{"compound": "low-density a-InGaZnO4 (ρ = 4.75 g/cm³)", "system": "O atom (bonded to 1 In, 1 Ga and 2 Zn; 3.79 Å from the defect) at interstitial H (charge +1; as a hydroxyl; nearest metals In at 2.6 Å, In at 2.6 Å, In at 3.0 Å, Ga at 3.0 Å and Zn at 3.3 Å)", "method": "HSE06 on r2SCAN geometries", "remark": "such values missed their lab check; a learned potential made the glass", "NQCC C_Q for ¹⁷O [MHz]": 3.02}